Computed values

Pb5SSe2Te2 (R-3m), R-3m order with 14% unlike pairs | HSE06 | computed band gap Eg 0.8 eV
PbMg2O3 (Immm, No. 71) | r2SCAN | computed band gap Eg 2.2 eV